Within rev-vdW-DF2, an ordered monolayer of the carboxylic acid C13H10O2 (R-COOH → RCOO* + ½ H2, R = biphenyl-4-yl) on clean Co(0001) (4.76 molecules per nm², 2 per cell) (remark: not checked against measurements) is found to have a reaction energy per molecule (from the uncoated surface and the gas, negative if favourable) of -1.72 eV, a reaction energy per area (from the uncoated surface and the gas, negative if favourable) of -8.2 eV/nm² and a work function of the uncoated surface of 5.23 eV.

An ordered monolayer of the carboxylic acid C12H22O2 (R-COOH → RCOO* + H*, R = undec-10-enyl, H* on a surface anion) on bare wurtzite ZnO(10-10) (3.98 molecules per nm², 2 per cell) was studied in BEEF-vdW on rev-vdW-DF2 geometries (remark: not checked against measurements), where its reaction energy per molecule (from the uncoated surface and the gas, negative if favourable) equals -2.49 eV.

An ordered monolayer of the amine C10H6F17N (R-NH2 → RNH2*, R = 1H,1H,2H,2H-perfluorodecyl) on clean Al(111) (2.9 molecules per nm², 1 per cell) was studied in optB88-vdW on rev-vdW-DF2 geometries (remark: not checked against measurements; a thicker slab binds a little more weakly), where its reaction energy per molecule (from the uncoated surface and the gas, negative if favourable) equals -1.87 eV.

An ordered monolayer of the phosphonic acid C7H9O3P (R-PO(OH)2 → RPO3H* + ½ H2, R = benzyl) on bare Rh(111) (4.6 molecules per nm², 2 per cell) was studied in optB88-vdW on rev-vdW-DF2 geometries (remark: not checked against measurements), where its reaction energy per molecule (from the uncoated surface and the gas, negative if favourable) equals -1.97 eV.

An ordered monolayer of the phosphonic acid C11H25O3P (R-PO(OH)2 → RPO3H* + H*, R = undecyl, H* on a surface anion) on bare rutile SnO2(110) (4.66 molecules per nm², 2 per cell) was studied in r2SCAN+rVV10 on rev-vdW-DF2 geometries (remark: not checked against measurements; sensitive to the slab's thickness; not every molecule is bonded to the surface; a proton has passed between the heads, so the equation gives their average form), where its reaction energy per molecule (from the uncoated surface and the gas, negative if favourable) equals -3.71 eV.

Within optB88-vdW on rev-vdW-DF2 geometries, an ordered monolayer of the phosphonic acid C8H19O3P (R-PO(OH)2 → RPO3H* + ½ H2, R = octyl) on clean Re(0001) (3.81 molecules per nm², 1 per cell) (remark: not checked against measurements) is found to have a reaction energy per molecule (from the uncoated surface and the gas, negative if favourable) of -3.15 eV.

Within BEEF-vdW on rev-vdW-DF2 geometries, an ordered monolayer of the aminosilane C15H36N2Si (O-H* + R-SiMe2(NMe2) → O-SiMe2R* + HNMe2, R = 11-aminoundecyl) on hydroxylated α-Al2O3(0001) slab with 15.3 bridging OH per nm² of surface (2.04 molecules per nm², 2 per cell) (remark: not checked against measurements) is found to have a reaction energy per molecule (from the uncoated surface and the gas, negative if favourable) of -0.68 eV.

Within rev-vdW-DF2, an ordered monolayer of the thiol C12H10S (R-SH → RS* + ½ H2, R = biphenyl-4-yl) on clean Ta(110) (3.72 molecules per nm², 2 per cell) (remark: not checked against measurements; a packing with broken molecules is lower, so the layer may not last) is found to have a reaction energy per molecule (from the uncoated surface and the gas, negative if favourable) of -3.38 eV and a reaction energy per area (from the uncoated surface and the gas, negative if favourable) of -12.6 eV/nm².

An ordered monolayer of the thiol C10H5F17S (R-SH → RS* + ½ H2, R = 1H,1H,2H,2H-perfluorodecyl) on bare NiAl(110) (2.47 molecules per nm², 2 per cell) was studied in BEEF-vdW on rev-vdW-DF2 geometries (remark: not checked against measurements), where its reaction energy per molecule (from the uncoated surface and the gas, negative if favourable) equals -1.64 eV and its work function of the uncoated surface equals 4.89 eV.

Within rev-vdW-DF2, an ordered monolayer of the silanetriol C6H3F5O3Si (O-H* + R-Si(OH)3 → O-Si(OH)2R* + H2O, R = pentafluorophenyl) on β-Si3N4(0001) surface with 6.0 OH/nm² and 6.0 NH/nm² (4 molecules per nm², 2 per cell) (remark: not checked against measurements; the silanes aren't cross-linked; the uncoated surface has a lower, rebuilt form) is found to have a reaction energy per molecule (from the uncoated surface and the gas, negative if favourable) of -0.70 eV and a reaction energy per area (from the uncoated surface and the gas, negative if favourable) of -2.8 eV/nm².

Within BEEF-vdW on rev-vdW-DF2 geometries, an ordered monolayer of the phosphonic acid C4H11O3P (R-PO(OH)2 → RPO3H* + H*, R = butyl, H* on a surface anion) on adsorbate-free AlN(10-10) (3.24 molecules per nm², 1 per cell) (remark: not checked against measurements; protons moved, so the layer isn't quite the equation's product) is found to have a reaction energy per molecule (from the uncoated surface and the gas, negative if favourable) of -6.36 eV.

Within optB88-vdW on rev-vdW-DF2 geometries, an ordered monolayer of the aminosilane C16H21NSi (O-H* + R-SiMe2(NMe2) → O-SiMe2R* + HNMe2, R = biphenyl-4-yl) on 4H-polytype SiC(0001) with every topmost Si atom bearing one OH (2.44 molecules per nm², 1 per cell) (remark: not checked against measurements; on the hexagonally stacked one of this polytype's two terraces) is found to have a reaction energy per molecule (from the uncoated surface and the gas, negative if favourable) of -0.76 eV.

Within optB88-vdW on rev-vdW-DF2 geometries, an ordered monolayer of the amine C10H6F17N (R-NH2 → RNH2*, R = 1H,1H,2H,2H-perfluorodecyl) on bare hexagonal La2O3(0001) (2.99 molecules per nm², 2 per cell) (remark: not checked against measurements) is found to have a reaction energy per molecule (from the uncoated surface and the gas, negative if favourable) of -1.95 eV.

Within rev-vdW-DF2, an ordered monolayer of the carboxylic acid C7H5F9O2 (R-COOH → RCOO* + ½ H2, R = 1H,1H,2H,2H-perfluorohexyl) on clean Au(111) (3.43 molecules per nm², 1 per cell) (remark: not checked against measurements; without the herringbone reconstruction) is found to have a reaction energy per molecule (from the uncoated surface and the gas, negative if favourable) of -0.13 eV, a reaction energy per area (from the uncoated surface and the gas, negative if favourable) of -0.5 eV/nm² and a work function of the uncoated surface of 5.47 eV.

An ordered monolayer of the phosphonic acid C18H39O3P (R-PO(OH)2 → RPO3* + H2, R = octadecyl) on clean Ir(111) (5.24 molecules per nm², 1 per cell) was studied in r2SCAN+rVV10 on rev-vdW-DF2 geometries (remark: not checked against measurements; a thicker slab probably binds a little more strongly), where its reaction energy per molecule (from the uncoated surface and the gas, negative if favourable) equals -2.48 eV.

An ordered monolayer of the phosphonic acid C6H6F9O3P (R-PO(OH)2 → RPO3H* + ½ H2, R = 1H,1H,2H,2H-perfluorohexyl) on clean Ag(111) (2.32 molecules per nm², 1 per cell) was studied in rev-vdW-DF2 (remark: not checked against measurements), where its reaction energy per molecule (from the uncoated surface and the gas, negative if favourable) equals -1.43 eV, its reaction energy per area (from the uncoated surface and the gas, negative if favourable) equals -3.3 eV/nm² and its work function of the uncoated surface equals 4.78 eV.

Within rev-vdW-DF2, an ordered monolayer of the carboxylic acid C13H26O2 (R-COOH → RCOO* + ½ H2, R = dodecyl) on clean Ni(111) (4.81 molecules per nm², 1 per cell) (remark: not checked against measurements) is found to have a reaction energy per molecule (from the uncoated surface and the gas, negative if favourable) of -1.80 eV, a reaction energy per area (from the uncoated surface and the gas, negative if favourable) of -8.7 eV/nm² and a work function of the uncoated surface of 5.36 eV.

An ordered monolayer of the amine C6H7N (R-NH2 → RNH2*, R = phenyl) on uncovered β-Mo2N (001) surface (3.69 molecules per nm², 2 per cell) was studied in BEEF-vdW on rev-vdW-DF2 geometries (remark: not checked against measurements; r2SCAN+rVV10's magnetism here may be an artefact; the uncoated surface has a lower, rebuilt form; a ring has leant over, and binds through its carbons), where its reaction energy per molecule (from the uncoated surface and the gas, negative if favourable) equals -0.72 eV.

An ordered monolayer of the thiol C7H8S (R-SH → RS* + ½ H2, R = benzyl) on clean Pt(111) (4.28 molecules per nm², 2 per cell) was studied in r2SCAN+rVV10 on rev-vdW-DF2 geometries (remark: not checked against measurements), where its reaction energy per molecule (from the uncoated surface and the gas, negative if favourable) equals -2.10 eV and its work function of the uncoated surface equals 5.84 eV.

An ordered monolayer of the alkene C13H24 (Si-H* + R-CH=CH2 → Si-CH2CH2R*, R = undec-10-enyl) on H-terminated Si(111) (one H per surface Si atom) (3.13 molecules per nm², 2 per cell) was studied in r2SCAN+rVV10 on rev-vdW-DF2 geometries (remark: not checked against measurements), where its reaction energy per molecule (from the uncoated surface and the gas, negative if favourable) equals -2.21 eV.

Within r2SCAN+rVV10 on rev-vdW-DF2 geometries, an ordered monolayer of the phosphonic acid C6H7O3P (R-PO(OH)2 → RPO3H* + H*, R = phenyl, H* on a surface anion) on adsorbate-free RuO2(110) (5.1 molecules per nm², 2 per cell) (remark: not checked against measurements; r2SCAN+rVV10's magnetism here may be an artefact; not every molecule is bonded to the surface; protons moved, so the layer isn't quite the equation's product; without spin, though the layer may be magnetic) is found to have a reaction energy per molecule (from the uncoated surface and the gas, negative if favourable) of -2.75 eV.

Within rev-vdW-DF2, an ordered monolayer of the amine C4H11N (R-NH2 → RNH2*, R = butyl) on adsorbate-free TiN(100) (4.48 molecules per nm², 2 per cell) (remark: not checked against measurements) is found to have a reaction energy per molecule (from the uncoated surface and the gas, negative if favourable) of -1.07 eV, a reaction energy per area (from the uncoated surface and the gas, negative if favourable) of -4.8 eV/nm² and a work function of the uncoated surface of 3.19 eV.

Within BEEF-vdW on rev-vdW-DF2 geometries, an ordered monolayer of the amine C18H39N (R-NH2 → RNH2*, R = octadecyl) on bare RuAl(110) (3.19 molecules per nm², 2 per cell) (remark: not checked against measurements; r2SCAN+rVV10's magnetism here may be an artefact) is found to have a reaction energy per molecule (from the uncoated surface and the gas, negative if favourable) of -1.84 eV and a work function of the uncoated surface of 4.91 eV.

An ordered monolayer of the aminosilane C15H36N2Si (O-H* + R-SiMe2(NMe2) → O-SiMe2R* + HNMe2, R = 11-aminoundecyl) on SiO2(0001) (α-quartz, 9.7 geminal SiOH/nm²) (1.95 molecules per nm², 2 per cell) was studied in BEEF-vdW on rev-vdW-DF2 geometries (remark: not checked against measurements), where its reaction energy per molecule (from the uncoated surface and the gas, negative if favourable) equals -1.23 eV.